Calculated properties

amorphous phase of InGaZnO$_{4}$ (270 K/ps quench), In atom (with a share of the trapped electrons; neighbours O at 2.07, 2.20, 2.33 and 2.39 Å; nearest metal In at 2.76 Å; 3.21 Å from the defect) at interstitial H (charge -1; as a hydroxyl; nearest metals In at 2.5 Å, In at 2.5 Å, In at 2.8 Å, Zn at 2.8 Å and In at 3.0 Å) by LAK on r2SCAN geometries (remark: such values missed their lab check, which had only other elements; a learned potential made the glass; metals trap two of the electrons, and in HSE06 such forms are almost never as stable as charge +1) => C_Q(¹¹⁵In) -284 MHz, electric field gradient asymmetry parameter 0.48
amorphous In-Zn oxide (In:Zn = 1:1), In atom (bonded to 6 O; 2.43 Å from the defect) at interstitial H (charge -1; as a hydroxyl; nearest metals Zn at 2.0 Å, In at 2.4 Å, In at 2.7 Å, In at 2.7 Å and In at 3.0 Å) by LAK on r2SCAN geometries (remark: such values missed their lab check, which had only other elements; a learned potential made the glass; metals trap two of the electrons, and in HSE06 such forms are almost never as stable as charge +1) => C_Q(¹¹⁵In) -70 MHz
amorphous 5:1:6 indium-gallium-zinc oxide, In atom (bonded to 6 O at 2.13 to 2.27 Å) (the higher in coupling of 2 such), pristine, quenched model 1 by r2SCAN with semicore states (remark: such values missed their lab check, which had only other elements; a learned potential made the glass) => C_Q(¹¹⁵In) 80 MHz
amorphous 3:1:2 indium-gallium-zinc oxide, In atom (bonded to 6 O at 2.13 to 2.32 Å), pristine, quenched model 1 by DFT-r2SCAN (remark: such values missed their lab check, which had only other elements; a learned potential made the glass; the sign means little, as η is near 1) => C_Q(¹¹⁵In) 83 MHz, electric field gradient asymmetry parameter 0.99
amorphous 4:2:3 indium-gallium-zinc oxide, In atom (bonded to 6 O at 2.13 to 2.28 Å), pristine, quenched model 1 by r2SCAN with semicore states (remark: such values missed their lab check, which had only other elements; a learned potential made the glass) => C_Q(¹¹⁵In) -128 MHz
amorphous 1:1:2 indium-gallium-zinc oxide, In atom (with a share of the trapped electrons; neighbours O at 2.14, 2.27, 2.31 and 2.50 Å; nearest metal In at 2.93 Å; 2.01 Å from the defect) at an O vacancy (charge 0; the missing O was bonded to 2 In and 1 Ga; nearest metals In at 2.0 Å, In at 2.4 Å, Ga at 2.6 Å, Zn at 3.1 Å and In at 3.8 Å) by DFT-r2SCAN (remark: such values missed their lab check, which had only other elements; a learned potential made the glass) => C_Q(¹¹⁵In) -312 MHz, electric field gradient asymmetry parameter 0.21
amorphous In-Ga-Zn oxide (In:Ga:Zn = 3:2:1), In atom (bonded to 5 O; 3.45 Å from the defect) at an O vacancy holding one H (charge -1; as H on metal; the missing O was bonded to 2 In and 2 Ga; nearest metals Ga at 2.0 Å, In at 2.1 Å, In at 2.2 Å, Ga at 2.2 Å and In at 3.5 Å) by HSE06 on r2SCAN geometries (remark: such values missed their lab check, which had only other elements; a learned potential made the glass; metals trap two of the electrons, and in HSE06 such forms are almost never as stable as charge +1) => C_Q(¹¹⁵In) -96 MHz
amorphous 2:1:1 indium-gallium-zinc oxide, In atom (bonded to 5 O; to 6 O without the defect; 3.84 Å from the defect) at an O vacancy holding one H (charge -1; as H on metal; the missing O was bonded to 2 In and 1 Ga; nearest metals Ga at 1.5 Å, In at 1.7 Å, In at 2.3 Å, Ga at 3.8 Å and In at 3.9 Å) by DFT-r2SCAN (remark: such values missed their lab check, which had only other elements; a learned potential made the glass; metals trap two of the electrons, and in HSE06 such forms are almost never as stable as charge +1) => C_Q(¹¹⁵In) 270 MHz, electric field gradient asymmetry parameter 0.26
amorphous In-Ga-Zn oxide (In:Ga:Zn = 3:1:1), In atom (bonded to 6 O; 2.67 Å from the defect) at interstitial H (charge -1; as a hydroxyl; nearest metals In at 2.7 Å, In at 2.7 Å, In at 2.9 Å, In at 3.0 Å and Ga at 3.0 Å) by LAK on r2SCAN geometries (remark: such values missed their lab check, which had only other elements; a learned potential made the glass; metals trap two of the electrons, and in HSE06 such forms are almost never as stable as charge +1) => C_Q(¹¹⁵In) -83 MHz
amorphous 2:2:1 indium-gallium-zinc oxide, In atom (bonded to 6 O at 2.12 to 2.43 Å), pristine, quenched model 3 by LAK on r2SCAN geometries (remark: such values missed their lab check, which had only other elements; a learned potential made the glass) => C_Q(¹¹⁵In) 170 MHz
a-In-Ga-O (cation ratio In:Ga = 3:1), In atom (bonded to 5 O; 3.52 Å from the defect) at an O vacancy (charge 0; the missing O was bonded to 2 In and 1 Ga; nearest metals Ga at 1.6 Å, In at 2.0 Å, In at 2.2 Å, Ga at 3.0 Å and In at 3.5 Å) by HSE06 on r2SCAN geometries (remark: such values missed their lab check, which had only other elements; a learned potential made the glass; the sign means little, as η is near 1) => C_Q(¹¹⁵In) -133 MHz
amorphous In$_{2}$O$_{3}$, In atom (neighbours O at 2.05, 2.13, 2.19 and 2.20 Å; H at 1.88 Å; nearest metal In at 3.32 Å; 1.88 Å from the defect) at an O vacancy holding one H (charge +1; as H on metal; the missing O was bonded to 3 In; nearest metals In at 2.2 Å, In at 2.2 Å, In at 2.3 Å, In at 3.8 Å and In at 3.8 Å) by HSE06 on r2SCAN geometries (remark: such values missed their lab check, which had only other elements; a learned potential made the glass) => C_Q(¹¹⁵In) -201 MHz, electric field gradient asymmetry parameter 0.22
amorphous In-Ga-Zn oxide (In:Ga:Zn = 5:1:3), In atom (bonded to 6 O; to 5 O without the defect; 2.52 Å from the defect) at interstitial H (charge +1; as a hydroxyl; nearest metals Zn at 2.4 Å, In at 2.5 Å, In at 2.8 Å, In at 3.0 Å and In at 3.1 Å) by DFT-r2SCAN (remark: such values missed their lab check, which had only other elements; a learned potential made the glass) => C_Q(¹¹⁵In) -121 MHz, electric field gradient asymmetry parameter 0.58
amorphous In-Zn oxide (In:Zn = 1:2), In atom (bonded to 4 O and 1 H; to 5 O without the defect; 1.92 Å from the defect) at an O vacancy holding one H (charge +1; as H on metal; the missing O was bonded to 1 In and 2 Zn; nearest metals Zn at 1.9 Å, In at 2.0 Å, Zn at 2.0 Å, In at 3.2 Å and Zn at 3.3 Å) by DFT-r2SCAN (remark: such values missed their lab check, which had only other elements; a learned potential made the glass) => C_Q(¹¹⁵In) 175 MHz, electric field gradient asymmetry parameter 0.82
amorphous In-Ga-Zn oxide (In:Ga:Zn = 4:1:1), In atom (with a share of the trapped electrons; neighbours O at 2.09, 2.09 and 2.11 Å; nearest metal Ga at 2.61 Å; 2.21 Å from the defect) at an O vacancy holding one H (charge -1; as H on metal; the missing O was bonded to 3 In and 1 Ga; nearest metals In at 2.2 Å, In at 2.2 Å, Ga at 2.6 Å, In at 2.9 Å and In at 3.0 Å) by DFT-r2SCAN (remark: such values missed their lab check, which had only other elements; a learned potential made the glass; metals trap two of the electrons, and in HSE06 such forms are almost never as stable as charge +1; includes a lasting rearrangement of the glass) => C_Q(¹¹⁵In) 171 MHz, electric field gradient asymmetry parameter 0.59
amorphous 2:1:3 indium-gallium-zinc oxide, In atom (bonded to 5 O; 3.98 Å from the defect) at an O vacancy (charge +2; the missing O was bonded to 2 In and 2 Zn; nearest metals Zn at 2.5 Å, Zn at 2.5 Å, In at 2.5 Å, In at 3.0 Å and Zn at 3.1 Å) by HSE06 on r2SCAN geometries (remark: such values missed their lab check, which had only other elements; a learned potential made the glass) => C_Q(¹¹⁵In) 274 MHz
amorphous 2:1:2 indium-gallium-zinc oxide, In atom (bonded to 6 O; to 4 O without the defect; 3.13 Å from the defect) at an O vacancy (charge +2; the missing O was bonded to 1 In, 1 Ga and 1 Zn; nearest metals Zn at 2.3 Å, Ga at 2.7 Å, In at 3.0 Å, In at 3.1 Å and Ga at 3.4 Å) by DFT-r2SCAN (remark: such values missed their lab check, which had only other elements; a learned potential made the glass) => C_Q(¹¹⁵In) -197 MHz, electric field gradient asymmetry parameter 0.47
a-In-Zn-O (cation ratio In:Zn = 5:1), In atom (bonded to 5 O; 3.98 Å from the defect) at interstitial H (charge -1; as H on metal; nearest metals In at 1.9 Å, In at 1.9 Å, Zn at 2.8 Å, Zn at 2.9 Å and In at 3.1 Å) by LAK on r2SCAN geometries (remark: such values missed their lab check, which had only other elements; a learned potential made the glass; usually not the lowest form at this charge; includes a lasting rearrangement of the glass) => C_Q(¹¹⁵In) 186 MHz
amorphous 10:1:1 indium-gallium-zinc oxide, In atom (bonded to 5 O and 1 H; to 6 O without the defect; 2.08 Å from the defect) at an O vacancy holding one H (charge +1; as H on metal; the missing O was bonded to 4 In; nearest metals In at 2.0 Å, In at 2.3 Å, In at 2.6 Å, In at 2.7 Å and Ga at 3.4 Å) by DFT-r2SCAN (remark: such values missed their lab check, which had only other elements; a learned potential made the glass) => C_Q(¹¹⁵In) -90 MHz, electric field gradient asymmetry parameter 0.20
amorphous In-Zn oxide (In:Zn = 1:3), In atom (bonded to 6 O; 2.56 Å from the defect) at an O vacancy holding two H (charge +2; as one H on metal and a hydroxyl; the missing O was bonded to 1 In and 3 Zn; nearest metals Zn at 2.0 Å, Zn at 2.3 Å, Zn at 2.4 Å, In at 2.4 Å and Zn at 3.2 Å) by HSE06 on r2SCAN geometries (remark: such values missed their lab check, which had only other elements; a learned potential made the glass) => C_Q(¹¹⁵In) -243 MHz
amorphous 1:3:2 indium-gallium-zinc oxide, In atom (bonded to 5 O; 2.60 Å from the defect) at interstitial H (charge +1; as a hydroxyl; nearest metals Zn at 2.4 Å, Zn at 2.5 Å, In at 2.6 Å, Zn at 2.7 Å and Zn at 3.0 Å) by LAK on r2SCAN geometries (remark: such values missed their lab check, which had only other elements; a learned potential made the glass) => C_Q(¹¹⁵In) -260 MHz